First-principles data

Compound, Case, Theory, Remark, A(⁹¹Zr) principal value (smallest in magnitude) [MHz], ⁹¹Zr hyperfine interaction tensor eigenvalue of second-largest magnitude [MHz], Largest-magnitude principal value of the ⁹¹Zr hyperfine tensor [MHz]
m-HfO₂, "vacancy–zirconium defect pair (V_O–Zr_Hf), charge +1, spin 1/2, on the O site with 3 Hf at a mean 2.08 Å, about C1 symmetry, nucleus: Zr with 6 O at 2.03 to 2.24 Å, part of the defect and with the most spin", HSE, the isotropic part is numerically unsure by about 3 MHz; the isotropic part lacks core polarization, -68.2, -76.3, -116
monoclinic ZrO₂, "oxygen–titanium defect pair (Oᵢ–Ti_Zr), charge +1, spin 1/2, about C1 symmetry, nucleus: Zr with 8 O at 2.10 to 2.37 Å, 2.2 Å from the atom with the most spin", HSE, the isotropic part is numerically unsure by about 3 MHz; the isotropic part lacks core polarization, 8.92, 9.54, 9.85